Computed values

## conversion of H₂O₂ and GeF₃(GeH₃) to H₂O and GeF₃(OGeH₃) in an aqueous medium, non-ionized species at 1 mol·L⁻¹ in pure water, solvent not modeled explicitly
PBE0-D3(BJ)/SMD//B3LYP-D4 results
remark: checked against only a few measurements
G(products) − G(reactants) at 25 °C: -316.1 kJ mol⁻¹

## baddeleyite-type hafnium oxide, vanadium replacing Hf, spin-polarized, total moment 1 μB at charge state 0 and 2 μB at charge state -1
r²SCAN results
remark: such barriers missed their lab check, and real ones can be far lower
electron capture barrier from Marcus theory (initial charge state 0): 0.59 eV

## hexagonal aluminum nitride (AlN) in P6₃mc, #186, WZ structure, constant hydrostatic P = 8 GPa, tension ∥ [0001], other σ_ij relaxed, σ and ε referenced to the hydrostatic state at P
RPBE results
true axial stress σ_t under 15% tensile strain: 44.1 GPa
true axial stress σ_t under 17.5% tensile strain: 45.5 GPa
true axial stress σ_t under 18.8% tensile strain: 45.0 GPa
true axial stress σ_t under 20% tensile strain: 43.8 GPa

## nitrogen substituting for oxygen in amorphous InGaZnO₄, at an O site with original bond lengths of 1.85 and 1.86 Å (Ga–O) and 2.11 Å (Zn–O), E_F at the CBM, relative to ½N₂ and ½O₂
r²SCAN results
remark: a learned potential made the glass; not checked against measurements, and a related check on crystals missed; one site in one model; includes a lasting rearrangement of the glass
formation energy of the defect in the +1 charge state: 5.12 eV

## Mg and Zr co-doped wurtzite AlN (16.7% and 16.7% of cation sites, respectively), no applied stress, one SQS realization with cell contents Al₃₂Mg₈Zr₈N₄₈, uniformly poled (one domain)
PBEsol results
remark: not checked against measurements
elastic constant C11: 286 GPa
elastic constant C12: 136 GPa
elastic constant C13: 119 GPa
elastic constant C33: 208 GPa
elastic constant C44: 90 GPa

## gas-phase reaction Si(CH3)3(OC(CH3)(CHC(CH3)(O))) → Si(CH3)3(OH) + CH3C(O)CHCCH2
r²SCAN+rVV10//PBE0-D3(BJ) results
remark: not checked against measurements
298 K enthalpy of reaction: 132.2 kJ mol⁻¹

## interstitial hydrogen near the interface between amorphous HfO₂ and the underlying amorphous InGaZnO₄, 5.8 Å into the amorphous InGaZnO4 from interface 2, bonded to 1 O at charge +1, bonded to 1 O at charge -1, Fermi level at the VBM of amorphous InGaZnO4, against H2 molecules
HISS results
remark: one site in one model; not checked against measurements
formation energy, charge state +1: -3.98 eV

## gas-phase reaction Nb(NtBu)(NEtMe)3 → Nb(NtBu)(NEtMe)2 + NEtMe
PBE0-D3(BJ) results
remark: not checked against measurements
enthalpy of bond dissociation at 298 K: 339.6 kJ mol⁻¹
reaction entropy at a temperature of 298 K and a pressure of 1 bar: 210 J/(mol K)

## wurtzite ZnO with Li on 25% of the cation sites and B on 25% of the cation sites, stress-free, one quasi-random Zn24Li12B12O48 cell, single domain
r²SCAN results
remark: not checked against measurements
e33: 0.97 C m⁻²
e31: -0.79 C m⁻²
e15: -0.34 C m⁻²
e31,f piezoelectric coefficient of a substrate-clamped film: -1.28 C m⁻²

## alpha-quartz SiO2 in P3221, C on Si's site next to Mg on Si's site, charge -1, spin 1/2, about C1 symmetry, nucleus: O with 2 Si at 1.61 to 1.62 Å, 2.52 Å from the atom with the most spin
PBEsol on HSE06 geometries results
isotropic part of the ¹⁷O hyperfine tensor: -13.6 MHz
anisotropic part b of the ¹⁷O hyperfine interaction (A∥ = a_iso + 2b): -11.4 MHz
¹⁷O quadrupole coupling constant: -4.70 MHz
Voronoi spin population of the atom: 0.067 electrons

## clean W(110), reaction Mo(NtBu)2(NMe2)2 → Mo(NtBu)2(NMe2)* + NMe2* (Mo(NtBu)2(NMe2)2 = bis(tert-butylimido)bis(dimethylamido)molybdenum) at a full inhibitor layer of 3-hexyne (bound by hexyne → C6H9* + ½ H2; 3.4 per nm²), 1.48 nm² periodic slab model
optB88-vdW//r²SCAN+rVV10 results
remark: not checked against measurements; a higher saddle may lie on the way; its electronic state is in doubt
ΔE‡ (from the adsorbed state): 4.21 eV

## gas-phase dissociative electron attachment e⁻ + ZrF3(NMe2) → ZrF2(NMe2)⁻ + F
ωB97M-V//ωB97X-D3(BJ) results
remark: not checked against measurements
E_th (thermochemical, 0 K): 6.09 eV